Calculated properties

B on Si's site with added H near the interface of pseudomorphic Si0.75Ge0.25 on Si(001), 7.6 Å into the Si0.75Ge0.25 from interface 1; HSE06 (remark: one site in one model; the passivant doesn't stay bonded at the defect); total spin magnetisation in charge state -2: 0.00 μB
near-interface Au–H complex (Au on the Si site) in Si4O5N2/Si(001), 3.4 Å into the Si from interface 1; HSE06 (remark: one site in one model); total spin magnetisation in charge state -1: 1 μB; highest Hirshfeld atomic spin density, on Au, q = -1: 0.23 μB
substitutional N on an O site near the amorphous Al2O3/amorphous In3GaZn2O8 interface, 2.4 Å into the amorphous In3GaZn2O8 from interface 1, at a site bonded to 2 Ga + 1 Zn; HSE06 (remark: one site in one model); total spin magnetisation in charge state +2: 1 μB; d(N–O), shortest bond of the N atom, q = +2: 1.329 angstrom; IAO atomic charge of N for the defect in charge state +2: -0.23 e; highest Hirshfeld atomic spin density, on N, q = +2: 0.63 μB
an As vacancy near the interface of Al2O3 on As-terminated In0.5Ga0.5As(001), 1.1 Å into the In0.5Ga0.5As from interface 1, the upper As-terminated (001) face of In0.5Ga0.5As against Al2O3, at a site bonded to 1 Al + 1 Ga + 1 In; HSE06 (remark: one site in one model); total spin magnetisation in charge state +2: 1 μB; closest Ga···In approach across the vacancy at charge state +2: 4.57 angstrom; highest Hirshfeld atomic spin density, on In, q = +2: 0.42 μB
near-interface O vacancy complexed with 2 F atoms at o-HfO2(100)/a-SiO2, 0.7 Å into the orthorhombic HfO2 from interface 1; HSE06 (remark: one site in one model); total spin magnetisation in charge state 0: 0.00 μB
hydrogen at an interstitial site near the junction of orthorhombic-phase Hf0.5Zr0.5O2(100) and amorphous Al2O3, 0.1 Å into the amorphous Al2O3 from interface 1, bonded to 1 O at charge +1, bonded to 2 Al at charge -1; HSE06 (remark: one site in one model; its depth differs with its charge); total spin magnetisation in charge state -1: 0.00 μB; d(H–Al), shortest bond of the H atom, q = -1: 1.581 angstrom; IAO atomic charge of H for the defect in charge state -1: -0.29 e
B_Si–H complex near the interface between SiO2 and the polar faces of 4H-SiC, 3.7 Å into the 4H-SiC from interface 1, the Si face, (0001), of 4H-SiC against SiO2; HSE06 (remark: one site in one model); total spin magnetisation in charge state 0: 0.00 μB
O-vacancy defect close to the Al2O3 (amorphous)/ZnO(11-20) heterointerface, 5.5 Å into the ZnO from interface 1, at a site bonded to 4 Zn; HSE06 (remark: one site in one model); total spin magnetisation in charge state +2: 0.00 μB; smallest Zn-Zn interatomic distance across the vacant site (charge state +2): 3.90 angstrom
one O2 molecule on free-standing graphene containing a divacancy with 4 N atoms substituted at its rim, in its physisorption well; HSE06-D3(BJ) on r²SCAN+rVV10 geometries (remark: the molecule can also react with the sheet); total m_spin: 2 μB
V_O near the Al2O3/GaAs(001) interface (As-terminated GaAs), 1.8 Å into the amorphous Al2O3 from interface 1, the upper As-terminated (001) face of GaAs against Al2O3, at a site bonded to 3 Al; HSE06 (remark: one site in one model); total spin magnetisation in charge state 0: 0.00 μB; smallest Al-Al interatomic distance across the vacant site (charge state 0): 2.58 angstrom
C on O's site with added H near the interface of amorphous SiO2 on amorphous InGaZnO4 (model 2), 1.9 Å into the amorphous InGaZnO4 from interface 1; HSE06 (remark: one site in one model; the passivant doesn't stay bonded at the defect; its depth differs with its charge); total spin magnetisation in charge state +7: 0.00 μB
Sn on W's site beside an adatom of H in free-standing monolayer 2H-WS2; HSE06 (remark: the same atoms are lower as another defect; the spin is unsure; such sites, shapes and spins missed their lab check); N_↑ − N_↓ (q = +1): 2 μB
Ge vacancy with added 2 H near the interface of pseudomorphic Si0.5Ge0.5 on Si(001), 3.5 Å into the Si0.5Ge0.5 from interface 1; HSE06 (remark: one site in one model); total spin magnetisation in charge state -2: 0.00 μB
Cs adatom on free-standing monolayer 2H-WSe2; HSE06 (remark: such sites, shapes and spins missed their lab check); N_↑ − N_↓ (q = +1): 0.0 μB; shortest Cs–Se bond length, charge state +1: 3.70 angstrom; Cs atom height h relative to the outer atomic plane of the sheet at charge +1: 3.16 angstrom; q_Bader(Cs), charge state +1: 0.92 e
interstitial hydrogen near the interface between amorphous HfO2 and the underlying amorphous In2O3, 3.2 Å into the amorphous In2O3 from interface 1, bonded to 1 O at charge +1, bonded to 1 In at charge -1; HSE06 (remark: one site in one model); total spin magnetisation in charge state -1: 0.00 μB; d(H–In), shortest bond of the H atom, q = -1: 1.765 angstrom; IAO atomic charge of H for the defect in charge state -1: -0.16 e
Ga on Si's site near the interface of SiO2 on the polar faces of GaN, 2.0 Å into the amorphous SiO2 from interface 1, the Ga face, (0001), of GaN against SiO2, at a site bonded to 4 O; HSE06 (remark: one site in one model); total spin magnetisation in charge state +1: 0.00 μB; d(Ga–O), shortest bond of the Ga atom, q = +1: 1.744 angstrom; IAO atomic charge of Ga for the defect in charge state +1: 1.22 e
Si dangling bond (backed by three C) with added SH near the interface of Al2O3 on 4H-SiC(0001), 0.9 Å into the 4H-SiC from interface 1, the Si face, (0001), of 4H-SiC against Al2O3; HSE06 (remark: one site in one model; the passivant also bonds to other atoms; the passivant doesn't stay bonded at the defect; the defect moves or rebonds away from this site; its depth differs with its charge); total spin magnetisation in charge state +1: 1 μB; highest Hirshfeld atomic spin density, on S, q = +1: 0.54 μB
O-vacancy–H complex near the interface of non-crystalline Al2O3 on SnO(001), 2.7 Å into the SnO from interface 1; HSE06+D3(BJ) (remark: one site in one model; the passivant doesn't stay bonded at the defect); total spin magnetisation in charge state +1: 0.00 μB; d(H–O), shortest bond of the H atom, q = +1: 0.968 angstrom; IAO atomic charge of H for the defect in charge state +1: 0.39 e
Ga_As point defect near the interface of a coherent In0.5Ga0.5As epilayer on InP(001), 3.8 Å into the In0.5Ga0.5As from interface 1, at a site bonded to 2 Ga + 2 In; HSE06 (remark: one site in one model); total spin magnetisation in charge state +1: 1 μB; nearest-neighbor distance of the Ga atom, to Ga, charge state +1: 2.430 angstrom; IAO atomic charge of Ga for the defect in charge state +1: -0.07 e; highest Hirshfeld atomic spin density, on Ga, q = +1: 0.22 μB
amorphous SiOₓ (x = 1.75) containing one interstitial Ir atom, charge 0, mean over cells' lowest sites; r2SCAN (remark: the glass is a bond-switching model); N↑ − N↓: 1 μB
substitutional N on an O site near the amorphous HfO2/amorphous InGa3Zn2O8 interface, 1.9 Å into the amorphous HfO2 from interface 1, at a site bonded to 3 Hf + 1 Zn; HSE06 (remark: one site in one model); total spin magnetisation in charge state +1: 0.00 μB; d(N–O), shortest bond of the N atom, q = +1: 1.492 angstrom; IAO atomic charge of N for the defect in charge state +1: -0.71 e
V_O near the SiO2/relaxed Si0.25Ge0.75(001) interface, 1.5 Å into the amorphous SiO2 from interface 1, at a site bonded to 2 Si; HSE06 (remark: one site in one model); total spin magnetisation in charge state +2: 0.00 μB; smallest Si-Si interatomic distance across the vacant site (charge state +2): 4.42 angstrom
B_Si with additional H near the interface of HfO2/SiO2 on strained Si0.75Ge0.25(001) (strained to Si), 7.3 Å into the Si0.75Ge0.25 from interface 1, the upper (001) face of Si0.75Ge0.25 against SiO2; HSE06 (remark: one site in one model; the passivant doesn't stay bonded at the defect); total spin magnetisation in charge state -2: 0.00 μB
V_O–NH complex near the a-HfO2/monolayer WS2 interface, 1.1 Å into the amorphous HfO2 from interface 1; HSE06+D3(BJ) (remark: one site in one model; the passivant doesn't stay bonded at the defect); total spin magnetisation in charge state +3: 1 μB; highest Hirshfeld atomic spin density, on N, q = +3: 0.58 μB